DFT results

* m-HfO2, fluorine-hydrogen pair (F_i–H_i), spin magnetic moments of 1 and 0 μB in charge states -1 and -2, respectively, metastable in charge state -1: r²SCAN (remark: one charge is never the lowest (negative U); the pair isn't bound at some charges; such energies were too low in their lab check) photon energy of vertical emission on electron capture at charge -1, if radiative 0.52 eV, Franck-Condon photoionization energy for electron release from charge -2 3.97 eV
* beta-Si3N4, silicon-site bismuth (BiSi), net spin moment: 0 μB for charge +1, 1 μB for charge 0: HISS (remark: one charge is never the lowest (negative U); such values missed their lab check) photon energy of vertical emission on electron capture at charge +1, if radiative 2.87 eV, Franck-Condon photoionization energy for electron release from charge 0 4.85 eV, Eem^vert (h⁺ capture, initial q = 0) 1.78 eV, vertical optical ionization energy, hole to the valence band, initial charge state +1 3.75 eV